{"formula": "FeIr₃Pd₃Pt", "sg": "Pmm2, No. 25", "xc": "r²SCAN", "density [g/cm³]": 16.50, "mean nearest-neighbour distance [Å]": 2.695, "a-axis lattice constant [Å]": 3.860, "lattice parameter b [Å]": 3.863, "unit cell dimension c [Å]": 7.742, "avg. NN distance at the Ir site (12 neighbors) [Å]": 2.728}
{"formula": "Be2SnGePAs3", "sg": "P1", "case": "at 1 GPa", "xc": "GGA-PBEsol", "V/N [Å³ per atom]": 20.0}
{"formula": "PSb", "sg": "C2/m, No. 12", "xc": "rSCAN", "D(E) averaged from about 0.2 eV below to about 0.2 eV above EF [states/eV per atom]": 0.209, "average vF [10⁵ m/s]": 10.52}
{"formula": "SeBr3", "sg": "Cm", "case": "at 3 GPa", "xc": "rev-vdW-DF2", "V/N [Å³ per atom]": 26.8}
{"formula": "AlBi₂O₆Ti", "sg": "R3, No. 146", "xc": "HSE", "remark": "doubtful: a missing or small moment may come from starting with too little spin, or none", "D(E) averaged from about 0.2 eV below to about 0.2 eV above EF [states/eV per atom]": 0.172}
{"formula": "BiSb3S3", "sg": "R-3m", "case": "-1% biaxial strain in the (0001) plane", "xc": "r²SCAN+D3(BJ)", "a-axis lattice constant [Å]": 4.022, "unit cell dimension c [Å]": 80.55, "density [g/cm³]": 5.921, "mean nearest-neighbour distance [Å]": 2.770, "distance from sulfur to the closest atom in its first coordination shell [Å]": 2.697, "maximum first-shell S–neighbour separation r_max [Å]": 2.981}
{"formula": "SnTi₃", "sg": "Pm3̄m, No. 221", "xc": "vdW-DF-C09", "V/N [Å³ per atom]": 17.6}
{"formula": "Al₃Co₂W", "sg": "P4̄m2, No. 115", "xc": "HSE", "remark": "doubtful: it includes the strain energy of another functional's geometry", "formation energy per atom [eV atom⁻¹]": 0.11}
{"formula": "GeBiSbTe4", "case": "sheet", "xc": "optB88-vdW", "electron effective mass m* [m₀]": 0.10}
{"formula": "AgAuCs₂Se₂", "sg": "P6̄m2, No. 187", "xc": "vdW-DF3-opt1", "bulk modulus B [GPa]": 35}
{"formula": "Al₃Co₄Ni₂", "sg": "P3̄m1, No. 164", "case": "fixed Ti₂Co₄Al₃ cell", "xc": "HSE", "D(E) averaged from about 0.2 eV below to about 0.2 eV above EF [states/eV per atom]": 0.348, "spin polarization near the Fermi level [%]": -28.91, "maximum local spin moment [Bohr magnetons]": 1.936}
{"formula": "Ag2CdSnTe4", "sg": "I-42m", "case": "+2% uniaxial strain along [001]", "xc": "r²SCAN", "remark": "doubtful: the gap is so narrow that the bands may be crossed or inverted", "calculated lowest direct band-gap energy E_dir [eV]": 0.113}
{"formula": "hexagonal CsNiF3", "sg": "P63/mmc", "case": "spins ferromagnetic", "xc": "r²SCAN+rVV10", "formation energy per atom [eV atom⁻¹]": -2.62}
{"formula": "AgCu₈", "sg": "C2/m, No. 12", "xc": "r²SCAN", "E − E(P3̄1m) [meV atom⁻¹]": -6.13}
{"formula": "Br₂ISn", "sg": "C2/m, No. 12", "xc": "MACE-MPA-0+D3(BJ) (machine-learned potential)", "softest optical mode frequency at q = 0 (negative if unstable) [1/cm]": 20.85}
{"formula": "CaCl₆In₂Pb", "sg": "R3, No. 146", "xc": "DFT-LDA", "calculated bandgap energy [eV]": 3.38}